Relaxed structures from a DFT study of In on Hf's site near the interface of amorphous HfO2 on amorphous InGaZnO4

They can include metastable forms and reference structures, such as a clean host or a free molecule. Learned potentials proposed many of the starting structures, and made any amorphous part.

A periodic cell (Ga20Hf39In21O160Zn20, charge -1), relaxed in HSE06:
260
Lattice="11 0 0 0 11 0 0 0 26.3517" pbc="T T T"
O 7.897 1.059 0.069
O 6.059 8.414 0.114
In 1.724 9.32 0.238
O 4.377 5.731 0.432
O 5.188 0.098 0.485
Ga 0.885 4.337 0.714
O 3.436 8.281 0.666
In 9.559 2.144 0.887
O 10.407 5.612 0.884
Zn 5.232 2.034 1.006
O 0.196 7.976 1.125
O 7.668 9.784 1.523
Zn 6.975 7.481 1.585
O 7.193 5.415 1.683
In 4.845 9.566 1.806
In 1.887 1.038 1.899
In 9.706 9.534 1.861
O 0.746 10.296 1.857
O 0.784 2.851 1.995
O 1.853 5.375 1.978
Zn 7.274 0.6 2.054
O 3.647 2.149 2.205
Ga 9.01 5.512 2.21
In 3.637 6.61 2.187
O 8.778 7.443 2.318
O 6.607 2.422 2.384
Ga 0.65 6.766 2.459
O 9.244 3.673 2.624
O 9.254 0.897 2.666
O 5.353 7.75 2.776
O 3.208 10.442 2.819
Zn 2.947 3.778 2.896
Zn 6.194 4.222 2.913
O 1.98 7.829 3.112
O 5.857 10.845 3.388
O 4.499 4.895 3.464
O 10.466 5.929 3.633
Ga 1.635 9.621 3.563
Zn 4.238 0.927 3.705
Zn 8.154 2.458 3.833
In 0.102 3.85 3.786
O 10.282 9.297 3.924
O 1.216 0.612 4.094
O 7.649 5.996 4.543
In 9.103 7.599 4.516
In 10.187 0.373 4.588
O 1.988 4.018 4.582
In 5.782 7.192 4.741
Ga 6.839 10.383 4.841
O 3.674 6.849 4.943
O 6.781 3.281 5.035
O 7.274 8.651 4.981
O 8.173 0.669 5.238
O 10.2 2.649 5.19
O 3.739 1.698 5.394
O 2.045 9.438 5.42
In 3.623 4.853 5.537
Ga 7.247 4.822 5.9
In 2.006 0.626 6.082
Zn 5.432 2.162 6.056
Ga 2.987 8.031 6.12
O 5.965 0.096 6.311
O 5.623 5.623 6.302
O 9.901 7.5 6.463
O 10.95 10.751 6.492
O 4.734 8.494 6.7
Zn 0.366 8.798 6.761
Ga 10.619 3.056 6.94
Ga 7.727 0.979 7.087
O 0.049 4.769 7.429
O 8.312 4.897 7.405
O 1.802 7.428 7.366
O 3.274 4.507 7.546
Ga 4.856 10.163 7.455
O 0.986 1.93 7.591
Ga 9.739 6.098 7.596
O 6.464 2.25 7.701
Zn 5.533 6.989 7.712
O 3.111 10.716 7.689
O 9.181 2.176 7.768
Zn 1.727 5.611 8.08
O 8.442 10.597 8.066
In 10.377 0.387 8.433
O 7.158 7.313 8.675
O 0.565 9.532 8.824
In 7.78 3.464 8.937
O 5.735 10.43 9.009
Zn 2.008 2.282 9.156
Ga 4.193 4.55 9.23
O 4.466 6.455 9.219
Ga 2.341 10.012 9.248
O 10.2 6.665 9.34
In 7.526 9.217 9.271
Zn 5.485 1.397 9.451
O 3.916 2.704 9.545
O 6.077 4.509 9.962
O 3.598 8.919 9.996
O 2.372 5.393 10.087
Ga 10.857 8.331 10.059
O 2.116 0.49 10.256
O 7.147 1.975 10.3
O 10.072 0.919 10.388
In 6.288 6.622 10.529
Ga 3.118 7.142 10.511
O 9.242 9.04 10.591
O 8.935 3.973 10.656
Ga 9.563 5.696 10.811
O 1.329 2.771 10.938
O 1.359 7.894 11.035
O 6.431 8.786 11.062
Ga 4.869 9.837 11.113
O 4.987 0.661 11.269
In 8.32 0.7 11.382
Zn 0.625 0.658 11.558
In 3.361 1.864 11.556
Ga 1.654 4.433 11.622
O 8.119 6.484 11.594
Zn 6.826 3.403 11.712
O 4.498 6.733 11.819
O 10.963 5.227 11.899
O 3.404 3.922 12.193
In 9.867 3.265 12.55
In 8.567 8.474 12.546
O 0.291 9.961 12.519
O 4.199 9.412 12.79
O 7.969 2.188 12.896
Ga 4.421 5.243 12.853
Ga 1.031 8.329 12.929
O 7.997 10.518 12.994
O 6.126 4.537 13.133
O 10.829 1.59 13.227
O 2.684 1.031 13.319
O 10.355 7.528 13.343
O 1.949 6.717 13.427
Zn 5.522 8.335 13.536
O 1.063 3.929 13.63
Zn 7.622 5.83 13.767
O 7.21 7.685 13.841
O 9.281 4.712 13.934
Zn 10.403 10.724 13.993
Hf 0.16 5.762 14.158
Zn 3.254 10.338 14.166
Hf 1.53 2.167 14.49
Hf 7.48 0.963 14.633
O 4.173 5.562 14.659
O 1.835 8.876 14.726
O 5.754 2.262 15.093
Hf 2.954 7.18 15.246
O 4.7 8.234 15.341
Hf 5.47 4.226 15.438
O 9.033 10.884 15.364
O 0.717 0.266 15.477
O 8.563 2.337 15.678
O 7.056 5.322 15.737
O 6.144 10.826 15.741
O 3.06 2.726 15.809
O 1.623 5.713 15.792
O 10.166 6.041 15.932
O 0.402 2.653 16.09
In 8.956 4.352 16.122
O 3.385 10.778 16.06
Hf 4.595 1.264 16.536
Hf 10.067 1.187 16.566
Hf 1.31 9.725 16.735
Hf 5.849 9.035 16.791
O 7.524 8.045 16.949
O 2.413 7.876 17.133
O 10.815 8.258 17.142
O 5.246 4.21 17.363
Hf 0.567 6.37 17.42
Hf 1.817 3.329 17.525
O 10.948 4.324 17.68
O 10.519 10.612 17.807
O 5.093 7.418 17.918
O 8.24 4.598 18.043
O 5.911 1.462 18.068
Hf 6.764 6.101 18.133
Hf 9.059 8.741 18.145
O 9.358 1.931 18.302
O 3.502 2.191 18.256
O 2.273 10.256 18.366
O 5.12 9.926 18.531
O 2.135 5.163 18.552
O 7.983 10.383 18.574
O 1.086 2.017 18.79
Hf 3.555 8.497 19.012
Hf 5.237 3.187 19.174
Hf 9.811 3.75 19.231
O 8.129 7.183 19.209
O 10.598 6.169 19.319
Hf 9.701 0.39 19.648
Hf 2.587 0.829 19.7
O 5.835 5.275 19.687
O 1.694 7.78 19.715
Hf 6.344 0.24 19.753
O 10.004 8.986 19.972
O 6.866 2.499 20.198
O 4.592 1.269 20.393
Hf 1.381 5.761 20.351
O 0.545 0.158 20.634
O 8.682 4.756 20.558
O 3.021 9.912 20.631
O 9.716 2.182 20.746
O 0.416 4.048 20.731
O 4.287 7.593 20.666
O 4.175 3.813 20.797
O 8.13 0.153 20.931
Hf 9.27 6.659 20.905
Hf 0.82 9.117 21.04
O 2.304 1.98 21.417
O 6.011 9.907 21.456
Hf 4.688 5.707 21.566
Hf 7.562 3.549 21.742
Hf 0.402 2.254 21.837
O 0.168 7.025 21.752
O 7.939 7.813 21.875
O 2.558 5.917 21.966
Hf 4.208 9.211 22.25
Hf 4.147 2.322 22.326
O 6.523 5.211 22.275
Hf 7.922 9.762 22.393
O 2.097 8.673 22.614
O 10.08 9.546 22.589
O 4.059 0.216 22.854
O 6.185 2.43 22.903
O 8.953 5.618 22.877
O 5.106 7.38 23.097
O 4.163 4.278 23.211
O 8.736 2.881 23.256
Hf 1.551 6.941 23.423
O 0.606 0.823 23.455
O 0.414 3.389 23.521
Hf 7.256 6.718 23.559
O 8.518 0.111 24.025
O 7.265 8.759 24.12
O 3.273 2.108 24.311
Hf 9.708 4.409 24.337
Hf 10.414 10.421 24.369
O 3.981 9.261 24.511
O 6.131 0.311 24.594
Hf 7.337 1.983 24.569
O 0.111 6.02 24.59
O 2.97 6.334 24.691
Hf 4.135 0.231 24.873
O 5.902 5.84 24.893
O 0.625 8.64 24.897
Hf 1.208 2.066 24.987
Hf 4.005 4.357 25.168
O 8.504 6.365 25.264
Hf 4.59 7.419 25.31
O 8.247 3.602 25.591
O 5.566 3.091 25.758
Hf 10.171 7.276 25.848
Hf 7.293 10.02 25.784
O 10.81 0.813 25.927
O 10.749 3.339 25.936
O 9.317 9.251 25.898
O 2.263 3.695 26
O 2.386 0.368 26.122
Zn 6.849 4.797 26.238

A periodic cell (Ga20Hf40In20O160Zn20), relaxed in r2SCAN:
260
Lattice="11 0 0 0 11 0 0 0 26.3517" pbc="T T T"
O 7.891 1.111 0.034
O 6.051 8.403 0.111
In 1.717 9.3 0.261
O 5.183 0.078 0.444
O 4.365 5.69 0.411
O 3.444 8.26 0.649
Ga 0.767 4.338 0.699
O 10.256 5.566 0.779
Zn 5.218 2.025 1.012
In 9.583 2.099 0.968
O 0.213 7.916 1.096
O 7.632 9.828 1.493
Zn 6.949 7.494 1.614
O 7.155 5.433 1.675
In 4.84 9.575 1.829
O 0.731 10.275 1.845
In 1.865 1.036 1.94
O 0.666 2.807 1.934
In 9.682 9.543 1.879
O 1.782 5.357 1.953
Zn 7.267 0.62 2.092
O 3.629 2.163 2.188
Ga 8.967 5.52 2.223
In 3.638 6.58 2.198
O 6.615 2.431 2.339
O 8.77 7.481 2.266
Ga 0.672 6.796 2.502
O 9.207 3.668 2.647
O 9.263 0.816 2.666
O 5.338 7.756 2.786
O 3.198 10.452 2.82
Zn 2.965 3.788 2.919
Zn 6.208 4.209 2.967
O 2.02 7.837 3.121
O 4.5 4.917 3.444
O 5.841 10.864 3.397
O 10.439 5.946 3.599
Ga 1.626 9.618 3.605
Zn 4.23 0.949 3.72
In 0.096 3.856 3.788
Zn 8.169 2.455 3.889
O 10.358 9.278 3.93
O 1.23 0.612 4.088
O 7.652 6.009 4.473
In 9.117 7.615 4.526
In 10.204 0.368 4.627
O 1.986 4.021 4.576
In 5.764 7.208 4.769
Ga 6.835 10.403 4.854
O 6.759 3.31 4.991
O 3.653 6.806 5.013
O 7.29 8.671 4.971
O 8.174 0.708 5.217
O 10.203 2.637 5.193
O 3.736 1.766 5.385
O 2.099 9.446 5.455
In 3.656 4.781 5.602
Ga 7.282 4.845 5.856
In 2.041 0.641 6.104
Zn 5.427 2.197 6.076
Ga 3.022 8.027 6.184
O 5.991 0.123 6.341
O 5.664 5.621 6.339
O 9.953 7.555 6.463
O 0.001 10.771 6.521
O 4.788 8.494 6.737
Zn 0.408 8.839 6.795
Ga 10.65 3.094 6.938
Ga 7.775 1.01 7.088
O 8.381 4.93 7.33
O 0.128 4.811 7.377
O 1.849 7.509 7.491
Ga 4.926 10.164 7.503
O 1.015 1.959 7.639
Ga 9.807 6.128 7.569
O 6.482 2.277 7.703
O 3.279 4.502 7.662
Zn 5.643 7 7.733
O 3.2 10.794 7.744
O 9.219 2.196 7.766
Zn 1.76 5.665 8.114
O 8.524 10.627 8.058
In 10.432 0.463 8.481
O 7.296 7.286 8.691
In 7.784 3.552 8.876
O 0.651 9.63 8.902
Zn 2.158 2.357 9.09
O 5.816 10.417 9.077
Ga 4.246 4.576 9.321
O 4.6 6.49 9.286
O 10.419 6.705 9.296
In 7.664 9.214 9.274
Ga 2.446 10.054 9.275
Zn 5.596 1.416 9.439
O 4.007 2.689 9.604
O 3.703 8.953 10.042
O 6.131 4.491 10.129
Ga 0.001 8.345 10.074
O 9.302 4.029 10.232
O 2.525 5.451 10.194
O 7.277 2.05 10.28
O 2.179 0.505 10.357
O 10.11 0.991 10.535
In 6.41 6.612 10.547
Ga 3.257 7.191 10.585
O 9.369 9.006 10.623
Ga 9.78 5.718 10.731
O 1.434 2.9 10.887
O 1.479 7.929 11.138
O 6.581 8.758 11.128
Ga 5.025 9.856 11.106
O 5.175 0.686 11.32
In 8.155 0.584 11.418
Zn 0.707 0.293 11.592
In 3.466 1.807 11.595
In 10.416 2.908 11.578
O 8.288 6.362 11.57
Ga 1.909 4.494 11.722
Zn 6.689 3.269 11.776
O 0.081 5.125 11.898
O 4.641 6.739 11.959
O 3.671 3.888 12.187
In 8.644 8.398 12.548
O 0.233 9.86 12.702
O 4.356 9.436 12.804
O 7.553 1.973 12.97
Ga 4.598 5.216 12.972
Ga 1.082 8.259 13.01
O 10.774 1.567 13.135
O 8.214 10.413 13.114
O 2.645 0.96 13.318
O 6.316 4.519 13.329
O 10.439 7.354 13.3
Zn 7.923 5.708 13.478
O 2.068 6.604 13.495
Zn 5.581 8.164 13.463
O 1.342 3.889 13.582
O 7.28 7.476 13.818
Zn 10.1 10.778 13.925
O 9.404 4.551 14.046
Hf 0.257 5.621 14.067
Zn 3.33 10.264 14.149
Hf 1.379 2.068 14.404
Hf 7.32 1.034 14.712
O 1.87 8.787 14.748
O 4.337 5.471 14.81
O 5.587 2.318 15.205
Hf 3.002 7.057 15.316
O 4.696 8.168 15.294
O 0.591 0.306 15.522
Hf 5.793 4.262 15.516
O 8.872 10.953 15.493
O 5.948 10.865 15.719
O 2.804 2.541 15.845
O 8.347 2.458 15.786
O 10.273 6.095 15.843
O 0.069 2.807 15.891
O 1.705 5.525 15.939
Hf 9.261 4.309 16.031
O 3.297 10.668 16.065
O 7.423 5.21 16.281
Hf 9.955 1.191 16.595
Hf 4.402 1.276 16.562
Hf 5.715 9.113 16.749
Hf 1.293 9.755 16.675
O 7.426 8.212 16.899
O 2.35 7.858 17.15
O 10.751 8.317 17.135
Hf 1.744 3.478 17.374
O 5.21 4.326 17.386
Hf 0.566 6.471 17.435
O 10.757 4.412 17.537
O 4.999 7.456 17.919
O 10.4 10.661 17.876
O 5.748 1.519 18.061
Hf 8.971 8.843 18.094
Hf 6.58 6.196 18.156
O 9.281 2.021 18.328
O 3.331 2.296 18.268
O 2.153 10.368 18.339
O 5.02 9.976 18.527
O 2.034 5.168 18.579
O 7.895 10.476 18.627
O 8.171 4.588 18.711
O 0.869 2.32 18.772
Hf 3.459 8.574 19.035
O 8.065 7.223 19.113
Hf 5.118 3.247 19.186
Hf 10.107 3.69 19.309
O 10.58 6.087 19.299
Hf 9.556 0.483 19.671
Hf 2.459 0.912 19.713
O 5.691 5.362 19.709
O 1.591 7.822 19.69
Hf 6.232 0.301 19.778
O 9.9 8.844 19.975
O 6.745 2.533 20.198
O 8.454 4.788 20.153
O 4.457 1.309 20.378
Hf 1.368 5.827 20.403
O 0.423 0.209 20.583
O 4.182 7.647 20.645
O 2.923 9.992 20.61
O 9.63 2.271 20.801
O 4.041 3.851 20.796
Hf 9.253 6.776 20.803
O 0.392 4.108 20.863
O 8.033 0.235 20.987
Hf 0.715 9.164 21.062
O 2.195 2.006 21.443
O 5.935 9.928 21.428
Hf 4.618 5.739 21.581
O 0.114 7.062 21.742
Hf 7.572 3.52 21.758
O 7.919 7.827 21.849
Hf 0.314 2.24 21.968
O 2.523 5.979 22.005
O 6.471 5.183 22.224
Hf 4.08 2.364 22.34
Hf 4.13 9.252 22.254
Hf 7.847 9.788 22.412
O 8.934 5.345 22.491
O 10.047 9.574 22.542
O 2.03 8.729 22.59
O 4.003 0.251 22.838
O 6.166 2.481 22.856
O 5.056 7.374 23.037
O 4.119 4.305 23.215
O 8.764 2.779 23.254
O 0.571 0.797 23.468
Hf 7.173 6.706 23.473
Hf 1.508 6.996 23.474
O 0.432 3.397 23.562
O 8.48 0.06 24.031
O 7.143 8.757 24.082
O 3.229 2.135 24.308
Hf 9.638 4.433 24.297
Hf 10.366 10.385 24.394
O 6.094 0.343 24.549
O 0.081 6 24.544
O 3.96 9.27 24.474
Hf 7.307 2.017 24.582
O 2.93 6.364 24.705
Hf 4.101 0.25 24.875
O 5.894 5.886 24.873
O 8.563 6.348 24.939
O 0.595 8.604 24.882
Hf 1.16 2.036 25.036
Hf 3.91 4.346 25.182
Hf 4.584 7.431 25.312
O 8.085 3.742 25.443
O 5.487 3.082 25.742
Hf 10.135 7.257 25.832
Hf 7.236 10.038 25.776
O 10.776 0.739 25.929
O 10.623 3.295 25.89
O 9.254 9.193 25.862
O 2.162 3.702 25.992
O 2.365 0.375 26.108
Zn 6.678 4.783 26.289
